{"compound": "4H-silicon carbide", "space_group": "P6_3mc", "system": "H–P defect pair (H_i–P_C), 4H polytype, charge 0, on the C site with 4 Si at 1.89 Å, atom: P with 4 Si at 2.14 to 2.23 Å, part of the defect", "method": "r2SCAN ΔSCF", "remark": "such values missed their lab check, which had only other elements", "core-level P 2p binding-energy shift (relative to P on Si's site at charge +1) [eV]": -3.75, "initial-state part of the P 2p shift (relative to P on Si's site at charge +1) [eV]": -3.65, "final-state (screening) part of the P 2p shift (relative to P on Si's site at charge +1) [eV]": -0.10}
{"compound": "GaP (gallium phosphide)", "system": "N incorporated on the P sublattice (N_P), charge 0, atom: P with 4 Ga at 2.36 Å, 5.4 Å from the defect", "method": "HSE06 ΔSCF on r2SCAN geometries", "remark": "such values missed their lab check, which had only other elements", "core-level P 2p binding-energy shift (relative to the perfect crystal) [eV]": -0.05}
{"compound": "Ge (germanium)", "system": "P-vacancy complex (V_Ge–P_Ge), at the measured lattice, charge -3, atom: P with 3 Ge at 2.38 to 2.39 Å, part of the defect", "method": "HSE06 ΔSCF on r2SCAN geometries", "remark": "such values missed their lab check, which had only other elements; one k-point can split like atoms by about 0.3 eV", "core-level P 2p binding-energy shift (relative to P on Ge's site at charge +1) [eV]": -1.59}